Calculations on an O atom (bonded to 4 Zn; to 5 Zn without the defect; 2.78 Å from the defect) at interstitial H (charge -1; as a hydroxyl; nearest metals Ga at 2.4 Å, Zn at 2.5 Å, Ga at 2.7 Å, In at 2.9 Å and Zn at 3.0 Å) in underdense amorphous InGaZnO4 of density 5.53 g/cm³ with LAK on r2SCAN geometries (remark: such values missed their lab check; a learned potential made the glass; metals trap two of the electrons, and in HSE06 such forms are almost never as stable as charge +1; includes a lasting rearrangement of the glass) yield a ¹⁷O quadrupolar coupling constant C_Q of -2.59 MHz.